Simulation summary

Calculations on ZrPt3Se8 in P2/m with PBE+D3(BJ) yield a density of states within about 0.4 eV of the Fermi level of 0.261 states/eV per atom.